Relaxed structures from a DFT study of S on Si's site at the 90° Shockley partial in Si (Fd-3m)

They can include metastable forms and reference structures, such as a clean host or a free molecule. Learned potentials proposed many of the starting structures, and made any amorphous part.

The defect in the dipole's cell (SSi575), relaxed in r2SCAN:
576
Lattice="18.8433 -18.9121 -0.0004 21.0148 18.9121 -0.0003 0 0 15.3992" pbc="T T T"
Si 23.084 -12.991 0.045
Si 18.671 -12.201 0.042
Si 25.257 -12.158 0.036
Si 11.928 -9.848 0.035
Si 14.167 -9.048 0.001
Si 9.706 -5.786 0.05
Si 30.717 5.798 0.048
Si 26.248 9.058 0.002
Si 28.493 9.863 0.036
Si 15.169 12.168 0.037
Si 21.755 12.214 0.042
Si 17.34 13.005 0.043
Si 21.007 -16.151 0.108
Si 16.554 -15.347 0.098
Si 16.455 -12.987 0.052
Si 7.477 -6.652 0.054
Si 9.696 -3.37 0.071
Si 31.776 -2.885 0.128
Si 5.067 -2.747 0.114
Si 35.357 2.76 0.112
Si 8.649 2.898 0.129
Si 30.727 3.382 0.068
Si 4.34 3.568 0.105
Si 32.948 6.666 0.054
Si 23.97 13.001 0.052
Si 17.241 15.357 0.105
Si 23.871 15.36 0.098
Si 19.418 16.161 0.111
Si 37.943 -0.393 0.201
Si 2.48 0.403 0.201
Si 4.738 -0.391 0.266
Si 35.686 0.404 0.266
Si 31.333 -0.607 0.534
Si 9.091 0.62 0.536
Si 29.062 -0.616 1.421
Si 11.362 0.627 1.423
Si 15.744 -0.399 1.687
Si 22.413 -0.386 1.746
Si 18.004 0.392 1.748
Si 24.675 0.405 1.684
Si 26.37 -5.922 1.839
Si 26.431 -3.584 1.798
Si 13.148 -3.475 1.823
Si 19.898 -3.541 1.822
Si 28.646 -2.898 1.781
Si 15.447 -2.743 1.815
Si 22.134 -2.734 1.81
Si 18.286 2.739 1.809
Si 24.974 2.75 1.811
Si 11.78 2.91 1.782
Si 20.52 3.541 1.819
Si 27.272 3.483 1.82
Si 13.996 3.595 1.799
Si 14.061 5.934 1.839
Si 22.955 9.001 1.805
Si 15.293 -9.837 1.931
Si 21.947 -9.843 1.916
Si 28.524 -9.797 1.861
Si 17.525 -9.054 1.917
Si 24.144 -9.036 1.904
Si 30.739 -6.787 1.857
Si 17.558 -6.692 1.873
Si 24.164 -6.692 1.861
Si 13.084 -5.854 1.88
Si 19.791 -5.9 1.863
Si 20.634 5.897 1.859
Si 27.34 5.864 1.876
Si 16.269 6.703 1.861
Si 22.867 6.673 1.87
Si 9.689 6.798 1.858
Si 16.296 9.045 1.913
Si 11.908 9.809 1.862
Si 18.495 9.866 1.905
Si 25.135 9.855 1.941
Si 17.693 -16.141 2.031
Si 19.891 -15.348 2.024
Si 13.09 -13.015 1.985
Si 19.786 -12.993 1.973
Si 15.317 -12.208 1.971
Si 21.984 -12.197 1.964
Si 10.813 -9.023 1.961
Si 10.827 -6.619 1.962
Si 32.918 -5.98 1.966
Si 6.322 -5.883 1.986
Si 32.857 -3.648 2.041
Si 6.245 -3.511 2.026
Si 34.985 -2.756 2.04
Si 8.466 -2.647 2.033
Si 31.958 2.66 2.03
Si 5.438 2.769 2.04
Si 34.179 3.525 2.024
Si 7.568 3.661 2.041
Si 7.509 5.992 1.967
Si 29.596 6.632 1.961
Si 29.61 9.035 1.959
Si 18.437 12.214 1.964
Si 25.111 12.223 1.97
Si 20.636 12.994 1.972
Si 20.537 15.355 2.032
Si 22.731 16.149 2.031
Si 1.408 -0.401 2.119
Si 39.014 0.41 2.119
Si 34.618 -0.409 2.215
Si 5.805 0.421 2.215
Si 8.086 -0.31 2.395
Si 32.337 0.322 2.393
Si 12.375 -0.307 3.417
Si 28.046 0.315 3.416
Si 25.751 -0.394 3.585
Si 14.668 0.404 3.586
Si 29.65 -3.746 3.732
Si 16.55 -3.54 3.746
Si 23.201 -3.528 3.739
Si 18.811 -2.751 3.742
Si 25.423 -2.738 3.715
Si 12.024 -2.648 3.739
Si 19.082 -0.402 3.678
Si 21.335 0.407 3.677
Si 15.003 2.746 3.714
Si 28.397 2.657 3.737
Si 21.609 2.759 3.741
Si 17.224 3.538 3.738
Si 23.871 3.544 3.743
Si 10.777 3.758 3.732
Si 18.638 -9.841 3.848
Si 25.227 -9.824 3.834
Si 20.853 -9.048 3.836
Si 27.425 -9.048 3.788
Si 14.197 -6.668 3.808
Si 20.884 -6.689 3.793
Si 27.426 -6.728 3.768
Si 29.645 -6.051 3.77
Si 16.451 -5.902 3.793
Si 23.098 -5.885 3.781
Si 17.333 5.899 3.781
Si 23.979 5.901 3.788
Si 10.784 6.063 3.77
Si 13.004 6.74 3.768
Si 19.56 6.688 3.79
Si 26.229 6.677 3.806
Si 19.502 9.026 3.838
Si 13.009 9.06 3.788
Si 26.264 9.058 3.85
Si 15.207 9.838 3.834
Si 16.554 -15.347 3.948
Si 16.455 -12.988 3.901
Si 23.083 -12.991 3.895
Si 18.671 -12.201 3.892
Si 25.257 -12.158 3.885
Si 11.929 -9.847 3.885
Si 14.168 -9.047 3.851
Si 7.476 -6.653 3.905
Si 9.707 -5.785 3.9
Si 9.696 -3.37 3.92
Si 30.727 3.382 3.918
Si 30.718 5.798 3.898
Si 32.948 6.666 3.904
S 21.782 9.853 3.857
Si 28.498 9.861 3.884
Si 15.169 12.171 3.887
Si 21.75 12.329 3.919
Si 17.341 13.006 3.898
Si 23.986 12.995 3.905
Si 23.863 15.357 3.95
Si 21.006 -16.152 3.957
Si 31.776 -2.885 3.979
Si 5.067 -2.75 3.964
Si 35.357 2.76 3.962
Si 8.649 2.898 3.978
Si 4.34 3.568 3.954
Si 17.24 15.358 3.956
Si 19.417 16.161 3.96
Si 4.736 -0.393 4.115
Si 37.944 -0.392 4.051
Si 2.479 0.402 4.05
Si 35.686 0.403 4.116
Si 31.333 -0.607 4.384
Si 9.092 0.619 4.385
Si 29.061 -0.616 5.271
Si 11.363 0.628 5.272
Si 15.744 -0.399 5.535
Si 24.675 0.406 5.535
Si 26.431 -3.584 5.648
Si 28.646 -2.898 5.631
Si 22.413 -0.385 5.596
Si 18.004 0.392 5.595
Si 11.78 2.91 5.63
Si 13.996 3.595 5.646
Si 28.524 -9.798 5.71
Si 30.739 -6.787 5.707
Si 17.559 -6.691 5.723
Si 24.164 -6.692 5.711
Si 13.084 -5.854 5.729
Si 19.791 -5.9 5.713
Si 26.37 -5.923 5.689
Si 13.148 -3.475 5.672
Si 19.898 -3.541 5.671
Si 15.447 -2.743 5.665
Si 22.134 -2.734 5.659
Si 18.286 2.74 5.659
Si 24.973 2.751 5.662
Si 20.52 3.544 5.669
Si 27.272 3.484 5.669
Si 14.061 5.935 5.687
Si 20.631 5.9 5.713
Si 27.339 5.864 5.727
Si 16.269 6.704 5.71
Si 22.855 6.698 5.701
Si 9.689 6.798 5.707
Si 16.296 9.048 5.747
Si 11.909 9.809 5.711
Si 13.09 -13.015 5.834
Si 19.786 -12.993 5.823
Si 15.317 -12.208 5.821
Si 21.984 -12.197 5.814
Si 15.293 -9.838 5.781
Si 21.948 -9.843 5.766
Si 17.526 -9.054 5.767
Si 10.814 -9.023 5.811
Si 24.144 -9.036 5.754
Si 10.827 -6.619 5.812
Si 32.917 -5.979 5.818
Si 6.326 -5.88 5.838
Si 7.51 5.992 5.816
Si 29.596 6.631 5.81
Si 22.93 9.041 5.841
Si 29.61 9.036 5.811
Si 18.493 9.867 5.778
Si 25.131 9.864 5.762
Si 18.436 12.217 5.821
Si 25.115 12.228 5.826
Si 20.628 13.015 5.849
Si 17.693 -16.141 5.881
Si 19.891 -15.348 5.873
Si 32.857 -3.648 5.892
Si 6.247 -3.509 5.876
Si 34.985 -2.755 5.892
Si 8.467 -2.646 5.881
Si 31.957 2.66 5.88
Si 5.439 2.769 5.889
Si 34.178 3.526 5.873
Si 7.568 3.661 5.89
Si 20.531 15.37 5.881
Si 22.73 16.152 5.884
Si 1.407 -0.399 5.97
Si 39.013 0.411 5.97
Si 34.619 -0.408 6.065
Si 5.805 0.421 6.064
Si 8.086 -0.309 6.244
Si 32.337 0.323 6.243
Si 12.376 -0.304 7.267
Si 28.046 0.316 7.266
Si 25.752 -0.393 7.435
Si 14.67 0.404 7.435
Si 19.081 -0.401 7.527
Si 21.335 0.409 7.526
Si 27.425 -9.049 7.637
Si 20.884 -6.689 7.643
Si 27.426 -6.729 7.617
Si 29.645 -6.051 7.62
Si 16.451 -5.902 7.643
Si 23.099 -5.885 7.631
Si 29.65 -3.746 7.582
Si 16.55 -3.54 7.595
Si 23.201 -3.528 7.588
Si 18.81 -2.751 7.592
Si 25.424 -2.737 7.564
Si 12.026 -2.646 7.589
Si 15.001 2.748 7.564
Si 28.397 2.658 7.587
Si 21.608 2.758 7.591
Si 17.223 3.538 7.587
Si 23.864 3.554 7.588
Si 10.777 3.758 7.582
Si 17.327 5.894 7.632
Si 23.967 5.927 7.633
Si 10.784 6.063 7.619
Si 13.004 6.739 7.617
Si 19.54 6.698 7.642
Si 13.01 9.06 7.636
Si 23.084 -12.991 7.745
Si 18.671 -12.201 7.742
Si 25.257 -12.158 7.735
Si 11.928 -9.847 7.735
Si 18.639 -9.841 7.697
Si 25.227 -9.824 7.683
Si 14.168 -9.048 7.701
Si 20.854 -9.047 7.686
Si 14.197 -6.668 7.659
Si 9.707 -5.785 7.749
Si 30.717 5.798 7.747
Si 26.221 6.683 7.651
Si 19.568 9.057 7.696
Si 26.243 9.06 7.694
Si 15.208 9.837 7.683
Si 21.769 9.868 7.701
Si 28.49 9.863 7.731
Si 15.168 12.17 7.737
Si 21.006 -16.15 7.807
Si 16.553 -15.347 7.798
Si 16.455 -12.987 7.751
Si 7.478 -6.651 7.757
Si 9.697 -3.369 7.77
Si 31.776 -2.885 7.829
Si 5.067 -2.746 7.814
Si 35.356 2.762 7.812
Si 8.649 2.898 7.828
Si 30.726 3.382 7.768
Si 4.34 3.568 7.804
Si 32.948 6.666 7.754
Si 21.752 12.223 7.754
Si 17.339 13.008 7.752
Si 23.969 13.004 7.755
Si 17.241 15.361 7.807
Si 23.87 15.363 7.801
Si 19.415 16.172 7.815
Si 37.94 -0.386 7.904
Si 2.48 0.404 7.9
Si 4.738 -0.39 7.966
Si 35.684 0.407 7.967
Si 31.333 -0.606 8.234
Si 9.091 0.62 8.234
Si 29.061 -0.616 9.121
Si 11.362 0.627 9.122
Si 15.745 -0.397 9.385
Si 22.413 -0.383 9.445
Si 18.006 0.394 9.446
Si 24.675 0.411 9.383
Si 26.371 -5.923 9.538
Si 26.432 -3.585 9.497
Si 13.148 -3.474 9.522
Si 19.899 -3.54 9.521
Si 28.646 -2.898 9.481
Si 15.448 -2.742 9.514
Si 22.135 -2.733 9.509
Si 18.287 2.742 9.508
Si 24.971 2.758 9.509
Si 11.778 2.909 9.481
Si 20.521 3.55 9.519
Si 27.271 3.487 9.518
Si 13.994 3.594 9.497
Si 14.056 5.933 9.538
Si 15.294 -9.837 9.631
Si 21.948 -9.843 9.616
Si 28.524 -9.798 9.56
Si 17.526 -9.054 9.617
Si 24.145 -9.036 9.604
Si 30.739 -6.787 9.557
Si 17.559 -6.691 9.573
Si 24.165 -6.692 9.561
Si 13.084 -5.854 9.579
Si 19.792 -5.899 9.563
Si 20.631 5.909 9.562
Si 27.335 5.868 9.574
Si 16.262 6.702 9.561
Si 22.861 6.706 9.566
Si 9.689 6.798 9.556
Si 16.282 9.046 9.606
Si 22.9 9.066 9.607
Si 11.909 9.809 9.559
Si 18.475 9.857 9.622
Si 25.127 9.854 9.626
Si 17.694 -16.138 9.731
Si 19.892 -15.347 9.724
Si 13.09 -13.014 9.685
Si 19.787 -12.992 9.673
Si 15.317 -12.208 9.67
Si 21.985 -12.197 9.663
Si 10.811 -9.024 9.66
Si 10.827 -6.619 9.662
Si 32.917 -5.98 9.667
Si 6.319 -5.882 9.685
Si 32.857 -3.648 9.741
Si 6.246 -3.51 9.725
Si 34.985 -2.754 9.742
Si 8.467 -2.646 9.732
Si 31.957 2.661 9.73
Si 5.439 2.77 9.739
Si 34.178 3.526 9.724
Si 7.569 3.661 9.74
Si 7.51 5.993 9.666
Si 29.593 6.632 9.659
Si 29.605 9.036 9.658
Si 18.44 12.211 9.666
Si 25.107 12.224 9.673
Si 20.635 13.011 9.684
Si 20.531 15.366 9.729
Si 22.729 16.155 9.733
Si 1.409 -0.397 9.819
Si 39.015 0.414 9.821
Si 34.618 -0.408 9.915
Si 5.806 0.423 9.914
Si 8.086 -0.309 10.094
Si 32.337 0.324 10.093
Si 12.375 -0.305 11.117
Si 28.046 0.317 11.115
Si 25.751 -0.393 11.283
Si 14.669 0.404 11.286
Si 29.65 -3.746 11.432
Si 16.551 -3.539 11.446
Si 23.201 -3.528 11.437
Si 18.812 -2.75 11.442
Si 25.423 -2.738 11.413
Si 12.025 -2.647 11.439
Si 19.082 -0.4 11.377
Si 21.337 0.41 11.377
Si 15 2.747 11.414
Si 28.395 2.659 11.436
Si 21.609 2.762 11.44
Si 17.222 3.537 11.438
Si 23.868 3.552 11.442
Si 10.776 3.757 11.432
Si 18.639 -9.841 11.547
Si 25.229 -9.824 11.533
Si 20.854 -9.048 11.535
Si 27.426 -9.049 11.488
Si 14.198 -6.667 11.508
Si 20.884 -6.689 11.492
Si 27.426 -6.729 11.468
Si 29.645 -6.052 11.47
Si 16.452 -5.902 11.493
Si 23.099 -5.885 11.481
Si 17.326 5.894 11.481
Si 23.969 5.915 11.488
Si 10.782 6.062 11.47
Si 13.002 6.739 11.468
Si 19.539 6.7 11.491
Si 26.223 6.68 11.506
Si 13.003 9.059 11.488
Si 19.573 9.057 11.535
Si 26.253 9.061 11.549
Si 15.199 9.836 11.534
Si 21.785 9.855 11.543
Si 16.554 -15.346 11.648
Si 16.455 -12.987 11.602
Si 23.084 -12.991 11.595
Si 18.671 -12.201 11.592
Si 25.258 -12.157 11.585
Si 11.927 -9.847 11.584
Si 14.168 -9.047 11.551
Si 7.474 -6.653 11.605
Si 9.705 -5.786 11.599
Si 9.696 -3.37 11.62
Si 30.725 3.383 11.618
Si 30.715 5.8 11.597
Si 32.947 6.667 11.603
Si 28.491 9.861 11.583
Si 15.169 12.169 11.586
Si 21.754 12.214 11.596
Si 17.34 13.005 11.597
Si 23.968 13.003 11.603
Si 23.87 15.362 11.649
Si 21.007 -16.15 11.657
Si 31.776 -2.885 11.679
Si 5.067 -2.746 11.663
Si 35.357 2.761 11.662
Si 8.649 2.898 11.678
Si 4.341 3.569 11.654
Si 17.24 15.357 11.656
Si 19.416 16.165 11.661
Si 4.738 -0.39 11.815
Si 37.943 -0.389 11.751
Si 2.481 0.405 11.75
Si 35.685 0.405 11.816
Si 31.332 -0.607 12.084
Si 9.091 0.62 12.084
Si 29.061 -0.616 12.97
Si 11.362 0.628 12.972
Si 15.744 -0.398 13.236
Si 24.677 0.406 13.233
Si 26.431 -3.584 13.346
Si 28.646 -2.898 13.33
Si 22.414 -0.384 13.296
Si 18.005 0.393 13.297
Si 11.778 2.91 13.331
Si 13.994 3.594 13.348
Si 28.524 -9.797 13.412
Si 30.739 -6.788 13.407
Si 17.559 -6.691 13.423
Si 24.165 -6.692 13.411
Si 13.084 -5.854 13.429
Si 19.792 -5.899 13.413
Si 26.37 -5.923 13.388
Si 13.148 -3.474 13.372
Si 19.899 -3.54 13.371
Si 15.448 -2.743 13.365
Si 22.135 -2.734 13.359
Si 18.287 2.741 13.359
Si 24.973 2.75 13.358
Si 20.521 3.548 13.37
Si 27.272 3.485 13.37
Si 14.056 5.933 13.388
Si 20.631 5.907 13.41
Si 27.336 5.866 13.427
Si 16.262 6.702 13.41
Si 22.862 6.702 13.422
Si 9.689 6.798 13.407
Si 11.909 9.808 13.413
Si 13.089 -13.014 13.534
Si 19.787 -12.992 13.523
Si 15.317 -12.207 13.52
Si 21.985 -12.197 13.513
Si 15.293 -9.837 13.48
Si 21.948 -9.843 13.465
Si 17.526 -9.054 13.467
Si 10.811 -9.024 13.511
Si 24.145 -9.036 13.454
Si 10.826 -6.62 13.512
Si 32.917 -5.981 13.517
Si 6.319 -5.882 13.536
Si 7.51 5.993 13.516
Si 29.594 6.631 13.51
Si 16.282 9.046 13.453
Si 29.606 9.036 13.51
Si 22.902 9.063 13.465
Si 18.476 9.856 13.46
Si 25.128 9.853 13.481
Si 18.441 12.209 13.514
Si 25.108 12.222 13.52
Si 20.637 13.006 13.525
Si 17.693 -16.14 13.581
Si 19.891 -15.348 13.574
Si 32.857 -3.649 13.591
Si 6.246 -3.511 13.575
Si 34.986 -2.756 13.59
Si 8.467 -2.647 13.582
Si 31.957 2.661 13.579
Si 5.439 2.77 13.59
Si 34.178 3.526 13.573
Si 7.568 3.661 13.59
Si 20.533 15.361 13.576
Si 22.73 16.154 13.581
Si 1.409 -0.398 13.669
Si 39.015 0.411 13.67
Si 34.618 -0.409 13.764
Si 5.806 0.423 13.764
Si 8.087 -0.309 13.944
Si 32.337 0.323 13.943
Si 12.376 -0.305 14.967
Si 28.046 0.315 14.966
Si 25.752 -0.394 15.134
Si 14.67 0.404 15.136
Si 19.081 -0.402 15.229
Si 21.336 0.407 15.227
Si 27.425 -9.049 15.338
Si 20.884 -6.689 15.342
Si 27.425 -6.728 15.318
Si 29.645 -6.051 15.32
Si 16.451 -5.903 15.343
Si 23.099 -5.885 15.331
Si 29.649 -3.746 15.281
Si 16.55 -3.541 15.296
Si 23.201 -3.528 15.288
Si 18.81 -2.752 15.292
Si 25.424 -2.738 15.263
Si 12.025 -2.646 15.289
Si 15.001 2.748 15.264
Si 28.397 2.658 15.287
Si 21.609 2.754 15.288
Si 17.224 3.537 15.288
Si 23.868 3.54 15.29
Si 10.776 3.758 15.283
Si 17.328 5.893 15.329
Si 23.975 5.907 15.335
Si 10.784 6.063 15.321
Si 13.004 6.739 15.319
Si 19.541 6.697 15.341
Si 13.009 9.059 15.341
Si 18.639 -9.841 15.397
Si 25.227 -9.824 15.384
Si 20.854 -9.047 15.385
Si 14.196 -6.668 15.358
Si 26.223 6.679 15.358
Si 19.57 9.057 15.376
Si 15.208 9.835 15.387
Si 21.775 9.858 15.385
